Calculated properties

In_Al point defect close to the interface of amorphous Al$_{2}$O$_{3}$ on amorphous InGaZn$_{4}$O$_{7}$, 0.9 Å deep in the a-Al$_{2}$O$_{3}$ layer measured from interface 2, bonded to 5 O by DFT-HSE06 (remark: one site in one model; shallow levels aren't counted) => stable charge q between the valence and conduction band edges of a-InGaZn$_{4}$O$_{7}$ 0.00 e